First-principles data

AgInOS [P3m1], at p = 2 GPa by DFT (PBE) => (V − V$_0$)/V$_0$ -2.806 %
GaSb [P4/mmm], at p = 3 GPa by DFT (PBEsol) => (V − V$_0$)/V$_0$ -4.762 %